At the hybrid DFT (HSE06) level, ReSTe (F-43m) shows a calculated band gap of 0.58 eV.